Computed values

- La₂TeO₆ [P2₁2₁2₁, #19]: DFT-r2SCAN static dielectric constant 14.3
- Na₄RuH₆ [R3̄c, #167]: DFT-r2SCAN electronic permittivity 3.48, ionic permittivity 6.63, refractive index 1.87, birefringence 0.015, reflectance below the gap 0.091, electronic polarisability 14.4 Å³ per formula unit
- Sr2MnAlO5 [Ima2], at 600 K: r2SCAN+U lattice thermal conductivity (a) 1.3 W/(m K), lattice thermal conductivity (b) 1.8 W/(m K), lattice thermal conductivity (c) 2.4 W/(m K)
- Ag₂HgGeS₄ [I4̄2m, #121]: HSE06 + SOC undoped conductivity over relaxation time (a, 900 K) 0.0044 ×10¹⁸ per Ω m s, undoped conductivity over relaxation time (c, 900 K) 0.0036 ×10¹⁸ per Ω m s